DFT results

Compound; Case; Functional; Remark; +3/+1 transition level above the VBM of bixbyite In2O3 [eV]
near-interface O vacancy with H incorporated in an amorphous Al2O3/bixbyite In2O3(001) stack; within non-crystalline Al2O3, 0.0 Å from interface no. 2; HISS; "one site in one model; the passivant doesn't stay bonded at the defect; includes a wider rearrangement of the stack; its depth differs with its charge; the same calculation in HSE06 missed its lab check"; 2.98